With PET-OMAD-S+D3(BJ) (machine-learned potential), we obtain for CdZnSe2 (R3m) (+2% biaxial strain in the (0001) plane, other dimensions held) (remark: without LO-TO splitting) a highest optical phonon frequency at Γ of 211 cm⁻¹.